Calculated properties

compound	space group	case	functional	remark	result	experiment
K₂BaMnV₂O₈	P3̄m1	-	HISS	-	calculated widest gap near the Fermi level 4.655 eV; calculated gap between filled and empty levels 4.655 eV; largest spin moment on one atom 4.433 μB	-
Gd₂Ge₂O₇	C2/m	S on the O site (SO) (site 3 of 3), 1/21 substitution	DD-RSH-CAM	-	calculated widest gap near the Fermi level 6.067 eV; calculated gap between filled and empty levels 6.067 eV; net spin moment of the cell 42 μB; largest spin moment on one atom 6.982 μB	-
BaAg2TiF8	P2/m	neutral F vacancy (1-fold site), 36-atom cell	HISS	doubtful	calculated widest gap near the Fermi level 2.877 eV	-
TiIrZnGa	F4̄3m	-	GGA-PBEsol	-	calculated widest gap near the Fermi level 0.334 eV; calculated gap between filled and empty levels 0.334 eV	-
InGa₂Al₃P₆	P4̄m2	Pb on the Ga site (PbGa), 1/4 substitution	r²SCAN	-	calculated widest gap near the Fermi level 0.681 eV; calculated gap between filled and empty levels 0.000 eV	-
ilmenite-type NiTiO₃	-	Pt on the Ni site (PtNi), 1/8 substitution	DD-r2SCANH	not the ground state; doubtful	calculated widest gap near the Fermi level 1.595 eV	-
Mg₃Zn₄O₇	C2/m	-	HSE	-	calculated widest gap near the Fermi level 4.030 eV; calculated gap between filled and empty levels 4.030 eV	-
RbAgO₂	C2/c	N on the O site (NO), 1/16 substitution	HSE	-	calculated widest gap near the Fermi level 2.940 eV; calculated gap between filled and empty levels 2.940 eV; net spin moment of the cell 1 μB; largest spin moment on one atom 0.839 μB	-
gamma-TeO₂	P2₁2₁2₁	Ga on the Te site (GaTe), 1/8 substitution	HSEsol	-	calculated widest gap near the Fermi level 1.841 eV; calculated gap between filled and empty levels 0.990 eV; net spin moment of the cell 1 μB; largest spin moment on one atom 0.168 μB	undoped TeO2 (amorphous): optical gap 3.44 eV
Mg2CdZn2Se5	I-4m2	-	HSE	-	calculated widest gap near the Fermi level 2.447 eV; calculated gap between filled and empty levels 2.447 eV	-
Cd5Hg2S6Se	Imm2	neutral S-on-Hg antisite (next to 4 S), 28-atom cell	HSE	doubtful: the cell, or its vacuum, may be too small for this result	calculated widest gap near the Fermi level 1.787 eV; calculated gap between filled and empty levels 1.787 eV	-
In₂GaAl₃N₆	Pm	neutral native N interstitial (Nᵢ), periodic cell with 24 atoms	HSE	-	calculated widest gap near the Fermi level 1.722 eV; calculated gap between filled and empty levels 1.722 eV; net spin moment of the cell 1 μB; largest spin moment on one atom 0.494 μB	-